Calculated properties

transition-state theory on r2SCAN+rVV10 gives the reaction Ru(tmm)(CO)3 → Ru(tmm)(CO)2* + CO* (Ru(tmm)(CO)3 = tricarbonyl(trimethylenemethane)ruthenium) at a full inhibitor layer of benzoic acid (bound by PhCOOH → C7H5O2* + ½ H2; 1.9 per nm²) on clean (0001) surface of ruthenium (lateral cell area 1.57 nm², under 10 Pa of gas) (remark: not checked against measurements; from a constrained structure, not a true saddle; the inhibitors move aside, over an unknown barrier; the top is only an upper limit; the top may be a constrained point on the way into the layer; with estimated vibrations) a log10 of the net rate per site in s⁻¹ at 150 °C, ignoring competing reactions of -13.4, a log10 of the net rate per site in s⁻¹ at 250 °C, ignoring competing reactions of -11.0 and a log10 of the net rate per site in s⁻¹ at 350 °C, ignoring competing reactions of -9.4.

transition-state theory on optB88-vdW//r2SCAN+rVV10 predicts that the reaction Ru(tmm)(CO)3 → RuC7H6O3* (in which its C bonds to the surface's O; Ru(tmm)(CO)3 = tricarbonyl(trimethylenemethane)ruthenium) on unpassivated a-Al<sub>2</sub>O<sub>3</sub> slab without adsorbates (lateral cell area 1.11 nm², under 10 Pa of gas) (remark: r2SCAN+rVV10 missed its lab check on sticking probabilities; one patch of a glass that a learned potential made; the adsorbed molecule has a nearly broken bond; with estimated vibrations) has a base-10 logarithm of the unimolecular rate constant from the adsorbed state in s⁻¹ at 250 °C of 5.4.

r2SCAN+rVV10 gives bis(ethylcyclopentadienyl)ruthenium adsorbed on a full inhibitor layer of butanethiol (bound by BuSH → C4H9S* + H*; 4.4 per nm²), less one molecule per cell, on bare NiSi(010), in the setting Pnma, whose b is the shortest axis (1.13 nm² cell) (remark: a better pose may have been missed; the reference layer relaxed to a lower form; the slab has a lower form) a minimum interatomic distance between C of the adsorbed molecule and H of the inhibitor layer of 2.72 Å, a vertical position of the precursor's Ru atom relative to the topmost non-hydrogen atom of the unperturbed layer, positive above of 3.0 Å and a Bader charge of the adsorbate of 0.01 e.

transition-state theory on optB88-vdW//r2SCAN+rVV10 gives the reaction [C6H5N]H* + Ru(EtCp)2 → [C6H5N]Ru(EtCp)* + EtCpH (Ru(EtCp)2 = bis(ethylcyclopentadienyl)ruthenium) at a full inhibitor layer of aniline (bound by aniline → C6H6N* + ½ H2; 3.5 per nm²) on (2×1)-O/W(110) with 1/2 ML of O at 3-fold sites (lateral cell area 1.70 nm², under 10 Pa of gas) (remark: not checked against measurements; from a constrained structure, not a true saddle; the final products' energy is unknown; with estimated vibrations) a log10 of the net rate per site in s⁻¹ at 150 °C, ignoring competing reactions of -58.0, a log10 of the net rate per site in s⁻¹ at 250 °C, ignoring competing reactions of -47.1 and a log10 of the net rate per site in s⁻¹ at 350 °C, ignoring competing reactions of -39.7.

transition-state theory on ωB97M-V//r2SCAN+rVV10 gives the reaction O-[C3H9Si]* + GaMe3 → O-GaMe2* + [C3H9Si]Me (GaMe3 = trimethylgallium) at a full inhibitor layer of (dimethylamino)trimethylsilane (bound by SiMe3(NMe2) + H* → SiC3H9* + C2H7N; 2.8 per nm²) on amorphous SiO<sub>2</sub> with 4.1 OH per 100 Å² of surface (lateral cell area 1.45 nm², under 10 Pa of gas) (remark: not checked against measurements; one patch of a glass that a learned potential made; the slab has a lower form; with estimated vibrations) a log10 of the net rate per site in s⁻¹ at 150 °C, ignoring competing reactions of -22.1, a log10 of the net rate per site in s⁻¹ at 250 °C, ignoring competing reactions of -18.5 and a log10 of the net rate per site in s⁻¹ at 350 °C, ignoring competing reactions of -16.0.

transition-state theory on optB88-vdW//r2SCAN+rVV10 gives the reaction N-H* + Hf(MeCp)2Me(OMe) → N-Hf(MeCp)2Me* + MeOH (Hf(MeCp)2Me(OMe) = methoxo(methyl)bis(methylcyclopentadienyl)hafnium) on a-Si<sub>3</sub>N<sub>4</sub> surface at coverages of 4.3 nm⁻² for F and 4.3 nm⁻² for NH (lateral cell area 1.16 nm², under 10 Pa of gas) (remark: r2SCAN+rVV10 missed its lab check on sticking probabilities; its edge-sharing tetrahedra may be unusually reactive; one patch of a glass that a learned potential made; the slab has a lower form; with estimated vibrations) a log10 of the net rate per site in s⁻¹ at 150 °C, ignoring competing reactions of -3.7, a log10 of the net rate per site in s⁻¹ at 250 °C, ignoring competing reactions of -3.8, a log10 of the net rate per site in s⁻¹ at 350 °C, ignoring competing reactions of -3.7 and a log10 of the net rate per site in s⁻¹ at 450 °C, ignoring competing reactions of -3.7.

transition-state theory on HSE06-D3(BJ)//r2SCAN+rVV10 predicts that the reaction Si-H* + MoO2Cl2 → Si-Cl* + MoHO2Cl on H-terminated Si(100)-(2×1), one H per surface dimer atom (lateral cell area 1.18 nm², under 10 Pa of gas) (remark: not checked against measurements; a lower, reacted state exists) has a log10 of the desorption rate constant of the gaseous product in s⁻¹ at 250 °C of 12.2.

rev-vdW-DF2//r2SCAN+rVV10 predicts that the reaction O-H* + Ru(C6H6)(chd) → O-Ru(chd)(C6H6·H)* (Ru(C6H6)(chd) = (benzene)(1,3-cyclohexadiene)ruthenium) on TiN(111) covered by a complete O layer continuing the N sublattice, with H on one third of the O atoms (0.93 nm² periodic slab model) (remark: not checked against measurements) has an energy change of reaction from isolated reactants to adsorbed products of 0.86 eV.

optB88-vdW//r2SCAN+rVV10 gives the reaction O-H* + MoO2Cl2 → O-MoOCl2(OH)* on Si<sub>0.5</sub>Ge<sub>0.5</sub>(100) with OH on each dimer's Si and H on its Ge, on alternate sides of the row (1.22 nm² periodic slab model) (remark: not checked against measurements; one random arrangement of the alloy) an energy change of reaction from isolated reactants to adsorbed products of -1.02 eV.

transition-state theory on r2SCAN+rVV10 gives tris(methylcyclopentadienyl)yttrium adsorbed on a full inhibitor layer of aniline (bound by aniline + OH* → C6H6N* + H2O; 4.2 per nm²) on amorphous HfO<sub>2</sub> with 6.7 OH per 100 Å² of surface (1.19 nm² periodic slab model) (remark: not checked against measurements; one patch of a glass that a learned potential made; with estimated vibrations) an E<sub>a</sub>(molecular desorption, 250 °C) in the Arrhenius rate law of 0.76 eV, a log10 of the pre-exponential factor for molecular desorption in s⁻¹ at 250 °C of 18.2, a 150 °C rate constant for desorption as the intact molecule, as log10(k/s⁻¹) of 9.1, a 250 °C rate constant for desorption as the intact molecule, as log10(k/s⁻¹) of 10.9 and a 350 °C rate constant for desorption as the intact molecule, as log10(k/s⁻¹) of 12.0.

transition-state theory on r2SCAN+rVV10 gives the reaction Ru(tmm)(CO)3 → Ru(tmm)(CO)2* + CO* (Ru(tmm)(CO)3 = tricarbonyl(trimethylenemethane)ruthenium) at a full inhibitor layer of butanethiol (bound by BuSH → C4H9S* + ½ H2; 6.1 per nm²) on clean (111) surface of copper (lateral cell area 1.48 nm², under 10 Pa of gas) (remark: not checked against measurements; a structure isn't fully relaxed; a surface atom is drawn up, over an unknown barrier; from a constrained structure, not a true saddle; the final products' energy is unknown; the inhibitors move aside, over an unknown barrier; with estimated vibrations) a log10 of the net rate per site in s⁻¹ at 150 °C, ignoring competing reactions of -49.0, a log10 of the net rate per site in s⁻¹ at 250 °C, ignoring competing reactions of -39.9 and a log10 of the net rate per site in s⁻¹ at 350 °C, ignoring competing reactions of -33.6.

transition-state theory on optB88-vdW//r2SCAN+rVV10 (no better than guessing on published processes) gives the initial uptake of MoF6 with no inhibitor on TiN(111), with a full layer of NH in the places of the next N versus amorphous Si3N4 with 4.3 NH2 and 4.3 NH per nm² (precursor at 10 Pa) (remark: r2SCAN+rVV10 missed its lab check on sticking probabilities; first steps on ideal surfaces, not a film's selectivity; one patch of a glass that a learned potential made; the slab has a lower form; this approach missed its lab check on selectivity; uptake on NH-covered TiN may be too high) a log10 uptake-rate selectivity of NH-covered TiN over Si<sub>3</sub>N<sub>4</sub> at 250 °C of 0.5.

transition-state theory on optB88-vdW//r2SCAN+rVV10 predicts that the reaction MoCl5 → MoCl4* + Cl* at a full inhibitor layer of 3-hexyne (bound by hexyne + H* → C6H11*; 2.8 per nm²) on OH-terminated wz-CoO(0001), 5.7 bridge-bonded OH per nm², a model for cobalt's native oxide (lateral cell area 1.40 nm², under 10 Pa of gas) (remark: not checked against measurements; from a constrained structure, not a true saddle; its electronic state is in doubt; the adsorbed precursor is ionized, so this holds only at about one per cell; the product can fall back, so it assumes a further step that takes 1 s; this method nearly closes the oxide's gap; with estimated vibrations) has a log10 of the net rate per site in s⁻¹ at 250 °C, ignoring competing reactions of -6.9, a log10 of the net rate per site in s⁻¹ at 400 °C, ignoring competing reactions of -8.3 and a log10 of the net rate per site in s⁻¹ at 550 °C, ignoring competing reactions of -9.2.

transition-state theory on rev-vdW-DF2//r2SCAN+rVV10 gives tetrakis(dimethylamido)hafnium adsorbed on clean (111) surface of rhodium (0.99 nm² periodic slab model) (remark: this method missed its lab check on desorption; crowded by its periodic images; its electronic state is in doubt; r2SCAN+rVV10's magnetism here may be an artefact) an E<sub>a</sub>(molecular desorption, 250 °C) in the Arrhenius rate law of 3.24 eV, a 150 °C rate constant for desorption as the intact molecule, as log10(k/s⁻¹) of -15.0, a 250 °C rate constant for desorption as the intact molecule, as log10(k/s⁻¹) of -7.6, a 350 °C rate constant for desorption as the intact molecule, as log10(k/s⁻¹) of -2.6 and a 450 °C rate constant for desorption as the intact molecule, as log10(k/s⁻¹) of 1.0.

transition-state theory on HSE06-D3(BJ)//r2SCAN+rVV10 predicts that the reaction O-H* + MoCl5 → O-MoCl4* + HCl at a full inhibitor layer of (dimethylamino)trimethylsilane (bound by SiMe3(NMe2) + H* → SiC3H9* + C2H7N; 2.3 per nm²), less one molecule per cell, on hydroxylated rutile SnO2(110), with 4.7 terminal OH and 4.7 bridging OH per nm² (1.29 nm² cell, gas at 10 Pa) (remark: not checked against measurements; sensitive to the slab's thickness; with estimated vibrations) has an Arrhenius activation energy for reaction from the adsorbed state (400 °C) of 0.85 eV, a base-10 logarithm of the unimolecular rate constant from the adsorbed state in s⁻¹ at 400 °C of 6.9, a log10 of the back-reaction rate constant in s⁻¹ at 400 °C of 3.9, a log10 of the desorption rate constant of the gaseous product in s⁻¹ at 400 °C of 13.1 and a log10 of the reactive sticking probability at 400 °C of 0.0.

transition-state theory on r2SCAN+rVV10 predicts that H2O adsorbed on a full inhibitor layer of acetylacetone (enol) (bound by Hacac → C5H7O2* + ½ H2; 2.7 per nm²) on bare Co(0001) (1.47 nm² cell) (remark: this method missed its lab check on layers' densities and losses) has an E<sub>a</sub>(molecular desorption, 250 °C) in the Arrhenius rate law of 0.29 eV, a log10 of the pre-exponential factor for molecular desorption in s⁻¹ at 250 °C of 14.3, a 150 °C rate constant for desorption as the intact molecule, as log10(k/s⁻¹) of 10.9, a 250 °C rate constant for desorption as the intact molecule, as log10(k/s⁻¹) of 11.6, a 350 °C rate constant for desorption as the intact molecule, as log10(k/s⁻¹) of 12.0 and a 450 °C rate constant for desorption as the intact molecule, as log10(k/s⁻¹) of 12.3.

optB88-vdW//r2SCAN+rVV10 gives HfCl4 adsorbed on a full inhibitor layer of ethanol (bound by EtOH → C2H5O* + ½ H2; 7.8 per nm²) on uncovered cubic TaN(100) in a distorted form (1.54 nm² periodic slab model) (remark: not checked against measurements; its electronic state is in doubt; the ideal slab's distortion is peculiar to this cell) a molecular adsorption energy, E(surface + molecule) − E(surface) − E(molecule) of -0.48 eV.